Al₈C₃Si₃ (Cm) by DFT-PBEsol (remark: doubtful: it includes the strain energy of another functional's geometry) -> E_form 0.19 eV per atom
In2GaAlSbAs3 (Cm) by vdW-DF-C09 -> E_form -0.22 eV per atom
SnZrS₄ (C2/m), 2D form, 1 layer by DFT (LDA) -> E_form -0.99 eV per atom
GaAl2P2As (Imm2) by DFT-PBEsol (remark: doubtful: it includes the strain energy of another functional's geometry) -> E_form -0.47 eV per atom
In₂SeS (Pmn2₁) by DFT-PBE -> E_form -0.49 eV per atom
TiHfSi₄ (F222) by DFT-PBEsol (remark: doubtful: it includes the strain energy of another functional's geometry) -> E_form -0.63 eV per atom
Al₄GaIn₅P₄As₆ (Pm) by DFT-PBEsol -> E_form -0.30 eV per atom
Cd4HgZnSe3Te3 (Cm) by DFT-PBEsol -> E_form -0.40 eV per atom
GaInSe₂ (Cm), 2D form, 1 layer by DFT (LDA) (remark: doubtful: it includes the strain energy of another functional's geometry) -> E_form -0.45 eV per atom
Pt₂Pd₆GeSi₇ (Pm) by PET-MAD-S 1.6 (machine-learned potential) -> E_form -0.55 eV per atom
Ti₂SiGe (P2₁/m) by DFT (LDA) (remark: doubtful: it includes the strain energy of another functional's geometry) -> E_form -0.75 eV per atom
Li₄Cl₃Br (R-3m) by DFT-PBEsol -> E_form -1.95 eV per atom
Cs2AgInCl2F4 (I4/mmm) by r²SCAN+D3(BJ) (remark: doubtful: it includes the strain energy of another functional's geometry) -> E_form -2.30 eV per atom
NiPd2Sb4 (Cm) by DFT-PBEsol -> E_form -0.30 eV per atom
Ga₂Tl₂SeS₃ (Pma2) by DFT-PBEsol -> E_form -0.58 eV per atom
Hf₄SiGe₃O₁₆ (P-43m) by DFT-PBEsol (remark: doubtful: it includes the strain energy of another functional's geometry) -> E_form -2.54 eV per atom